{"formula": "Cu2Si", "sg": "Fm-3m, no. 225", "xc": "DFT (PBEsol)", "volume [Å³ per atom]": 13.5}
{"formula": "ZnAl2SnSb4", "sg": "I-42m", "xc": "DFT (r2SCAN)", "lowest optical phonon at the zone centre (negative if imaginary) [cm⁻¹]": 59.73}
{"formula": "Sc6Bi2SbS3", "sg": "C2/m, no. 12", "case": "uniaxial strain ∥ [010]: +1.6%, transverse dimensions constant", "xc": "r2SCAN+D3(BJ)-ATM+SOC", "density of states within about 0.4 eV of the Fermi level [states/eV per atom]": 0.487, "energy relative to the unstrained cell [meV/atom]": 2.419, "uniaxial stress, positive in tension [GPa]": 2.181}
{"formula": "CsKFeGeTe4", "sg": "I222, no. 23", "xc": "DFT-LDA", "volume [Å³ per atom]": 31.7}
{"formula": "SnCGeSi5", "sg": "Pmm2, no. 25", "xc": "hybrid DFT (HSE06)", "volume [Å³ per atom]": 19.0}
{"formula": "CuBr3", "sg": "R-3m", "xc": "DFT (PBEsol)", "volume [Å³ per atom]": 25.3}
{"formula": "As4Se3O4", "sg": "Amm2, no. 38", "xc": "hybrid DFT (HSE06)", "volume [Å³ per atom]": 16.8}
{"formula": "Ca2AgZn3", "sg": "R-3m, no. 166", "xc": "MACE-MPA-0 (machine-learned potential)", "bulk modulus [GPa]": 46}